r2SCAN+rVV10 gives the (10-11) surface of La2Rh3Bi [R-3m] (another cut) a γ_surf of 1.21 J/m^2.
r2SCAN+rVV10 gives a (0 0 1)-oriented Na2Ru3Rh3P5 surface [I-4m2] (differently terminated) a γ_surf of 0.73 J/m^2.
r2SCAN gives a (4 0 -1)-oriented NbAs2 surface [C2/m] a γ_surf of 1.36 J/m^2.
r2SCAN+rVV10 gives the (10-10) surface of AlF3 [P6/mmm] a γ_surf of 0.73 J/m^2.
r2SCAN+rVV10 predicts that a (01-12)-oriented delafossite YCuO2 surface [R-3m] has a γ_surf of 0.95 J/m^2.
r2SCAN+rVV10 gives a (1 1 0)-oriented Ra3BiBO3 surface [P-42_1m] a γ_surf of 0.52 J/m^2.
r2SCAN predicts that a (1 0 1)-oriented Pt2CuGa surface [P4/mmm] has a γ_surf of 1.73 J/m^2.
r2SCAN predicts that the (001) surface of CrB-type ZrAl [Cmcm] has a γ_surf of 1.82 J/m^2.
r2SCAN+rVV10 predicts that the (01-18) surface of Ba3Si4H2 [R-3m] has a γ_surf of 0.53 J/m^2.
r2SCAN+rVV10 gives the (111) surface of Ba3PbN [Pm-3m] a γ_surf of 0.47 J/m^2.
r2SCAN predicts that a (1 0 1)-oriented BaNiSn3 surface [I4mm] (treated as non-magnetic) has a γ_surf of 0.72 J/m^2.
PBE predicts that a (2 1 1)-oriented FeBe3 surface [Pm-3m] has a γ_surf of 2.65 J/m^2.
r2SCAN+rVV10 predicts that a (1 0 0)-oriented La3InB surface [Pm-3m] has a γ_surf of 0.86 J/m^2.
r2SCAN predicts that the (11-21) surface of ScHf10N12 [P-31m] has a γ_surf of 2.27 J/m^2.
r2SCAN+rVV10 gives a (0 0 1)-oriented HfPdPb surface [P4mm] a γ_surf of 0.46 J/m^2.
r2SCAN+rVV10 predicts that a (1 1 1)-oriented Ac2C2Te surface [C2/m] has a γ_surf of 0.69 J/m^2.